First-principles data

* monoclinic As2La6STe3 (C2/m): r2SCAN+rVV10 5d orbital population per La atom (occupied states) 2.1, 4f orbital population per La atom (occupied states) 0.2, band center ε_4f − E_F of occupied La states -2.26 eV, 4s orbital population per As atom (occupied states) 1.5, band center ε_4s − E_F of occupied As states -10.62 eV, 4p orbital population per As atom (occupied states) 3.7